Within DFT-r2SCAN, rhombohedral CaTi(SO4)3 (R3c) is found to have a net moment of 0.00 μB per atom.

ZnSb4(NH3)6S7 (P-1) was studied in r2SCAN+D4, where its net moment equals 0.00 μB per atom.

rhombohedral Sc4CuGa3 (R-3m) was studied in DFT-r2SCAN, where its net moment equals 0.00 μB per atom.

Within DFT-r2SCAN, rhombohedral La2Ni3Ir (R-3m) is found to have a net moment of 0.00 μB per atom.

rhombohedral La2SF4 (R-3m) was studied in DFT-HSE06, where its net moment equals 0.00 μB per atom.

orthorhombic Ca7PbMg24O32 (Fmmm) was studied in r2SCAN0, where its net moment equals 0.00 μB per atom.

tetragonal AgGa2AsSe2 (I-4m2) was studied in r2SCANh, where its net moment equals 0.00 μB per atom.

Al2HfO5 (Cmcm) was studied in DFT-r2SCAN, where its net moment equals 0.00 μB per atom.

Within r2SCAN+rVV10, tetragonal Tl2MnGeTe4 (I-42m) is found to have a net moment of 0.00 μB per atom.

Sr3GaGe3 (C2/m) was studied in DFT-r2SCAN, where its net moment equals 0.00 μB per atom.

Within DFT-r2SCAN, monoclinic MnZr24W7N48 (Cm) (remark: the magnetic order is undecided) is found to have a net moment of 0.01 μB per atom.

Within r2SCAN+rVV10, NaLuO2 (R-3m) is found to have a net moment of 0.00 μB per atom.